At the r2SCAN level, intermetallic Ti8CoZn3 (space group P4/mmm) (applied [110]–[001] shear of +3%) shows a net magnetic moment μ of 0.0 μ_B/atom. According to PBEsol, Sc2S3 (scandium sulfide) (space group Fddd) (biaxially strained by -1.2% in the (001) plane) has an average volume per atom of 20 Å^3/atom. According to PBEsol, intermetallic PtPd2Ni6 (space group C2/m) (lattice parameters set to PtPd2Cu6 values) has a DOS near EF (about ±0.2 eV) of 1.622 states/eV per atom, a spin polarisation in the vicinity of the Fermi level of -76.70 % and a maximum spin magnetic moment on a single atom of 0.765 Bohr magnetons. According to r2SCAN, KAg3HgC6N6 (space group P312) (remark: doubtful: it relaxed to a cell whose proportions differ from the given one's by over 8%) has a conduction-band effective mass of 0.55 mₑ. At the MACE-MPA-0 (machine-learned potential) level, Sc4AsTeSeS (space group Imma) (Imma order with 50% unlike pairs) shows an E_f of -1.5 eV per atom. According to r2SCAN, Sc5Ge3 (space group P63/mcm) (+3% biaxial strain in the (0001) plane) has a unit cell dimension a of 8.174 Å, a lattice parameter c of 5.826 Å, a theoretical density of 4.361 g cm⁻³, a mean NN distance of 2.818 Å, a shortest center-to-vertex distance in the Ge coordination polyhedron of 2.786 Å and a first-shell Ge bond distance (max.) of 3.426 Å. As measured, unstrained Sc5Ge3 (hexagonal, P63/mcm) has a = 7.94, c = 5.88 Å. According to PBEsol, Mn2C (space group Pnnm) (+1.6% uniaxial strain along [010], other dimensions held) has a net magnetic moment μ of 1.1 μ_B/atom. At the r2SCAN+D3(BJ) level, CF4 phase II (at a pressure of 1 GPa) (remark: doubtful) shows a harmonic average of the effective mass of holes over crystal directions of 6.712 mₑ. At the rVV10 level, C7H5F2NO (space group P21) (at a pressure of 6 GPa) (remark: without LO-TO splitting) shows a highest phonon wavenumber at q = 0 (without LO–TO splitting) of 3198 1/cm. At the PBEsol+DMFT level, Hf4MoN3 (hafnium molybdenum nitride) (space group P63/mmc) shows a largest long-lived d-shell local moment in the paramagnetic state of 0.391 Bohr magnetons, an instantaneous d-shell moment (maximum over sites) of 1.835 Bohr magnetons and a quasiparticle mass enhancement 1/Z of 1.187. At the LAK level, intermetallic Co5PdAl6 (space group Cmmm) shows a net magnetic moment μ of 0.2 μ_B/atom. According to LDA, LuTa3O9 (lutetium tantalum oxide) (space group Pnma) has a theoretical band gap of 2.7 eV. At the BEEF-vdW level, intermetallic CoCu2Sn4 (space group C2/m) shows a DOS near EF (about ±0.2 eV) of 0.369 states/eV per atom. At the HSE06 level, AlB4N5 (space group Imm2) shows a theoretical band gap of 4.7 eV. According to CHGNet 0.3.0 (machine-learned potential), LiCoSi2O6 (space group R3) has a G_Hill of 98.55 GPa, a Young's modulus E in the Hill approximation of 253.3 GPa, a stiffness matrix element C11 of 337.8 GPa, a stiffness matrix element C12 of 135.8 GPa, a stiffness matrix element C13 of 122.8 GPa and a stiffness matrix element C33 of 331.0 GPa. At the PBEsol+SOC level, intermetallic TaMn2Ga (space group P4/mmm) (ε_biax = +3.6% in the (001) plane, all other strains zero) shows a net magnetic moment μ of 0.5 μ_B/atom. At the PBEsol level, Y3LuS4Te2 (space group P-1) (P-1 chemical order, 43% hetero-pairs) (remark: doubtful) shows a conduction-band effective mass of 0.72 mₑ. At the r2SCAN level, LiZrCoSi (lithium zirconium cobalt silicide) (space group F-43m) (remark: without LO-TO splitting) shows a highest phonon wavenumber at q = 0 (without LO–TO splitting) of 484 1/cm. At the r2SCAN level, Co6NiTi2Si2 (cobalt nickel titanium silicide) (space group P3m1) shows a theoretical density of 7.393 g cm⁻³, a mean NN distance of 2.333 Å, a unit cell dimension a of 3.884 Å, a lattice parameter c of 9.700 Å and a d_avg (Ti site to first-shell neighbours) of 2.530 Å. At the PET-OMat-S (machine-learned potential) level, Ca2Co3P (calcium cobalt phosphide) (space group R-3m) shows an E_f of -0.2 eV per atom. According to TASK, BeZnSeTe (space group Pmm2) (biaxially strained by -1% in the (010) plane) has a theoretical min. direct gap of 2.603 eV. According to DD-PBE0, CuH3NBr (space group P21) has a theoretical band gap of 3.6 eV. According to r2SCAN, intermetallic MoFeCo4Al2 (space group R-3m) has a DOS near EF (about ±0.2 eV) of 0.319 states/eV per atom and a maximum spin magnetic moment on a single atom of 3.001 Bohr magnetons. According to vdW-DF-C09, MgHgZnTe3 (magnesium mercury zinc telluride) (space group Imm2) has a theoretical band gap of 0.8 eV.